Computed values

When Cs$_2$TaBr$_6$ (#225) is calculated with SOGGA (remark: doubtful: it includes the strain energy of another functional's geometry), the ΔE$_f$ is -1.5 eV atom⁻¹. When K3RbAuBr2Cl (Pm) is calculated with DFT (PBEsol), the aggregate shear-wave velocity V$_S$ is 1.465 km/s and the θ$_D$ from the mean sound velocity is 148.0 K.